First-principles data

| Compound | Symmetry | Case | Method | Result |
|---|---|---|---|---|
| (100) tetragonal CdHg2S4Zn surface | #121 | thickness t = 8.6 Å | HISS+SOC | electron affinity 5.0 eV |
| orthorhombic GaMg6Zn | #38 | neutral missing Mg atom (site 2 of 4), periodic cell with 32 atoms | DFT (LDA) | density of states within about 0.4 eV of the Fermi level 0.336 states/eV per atom |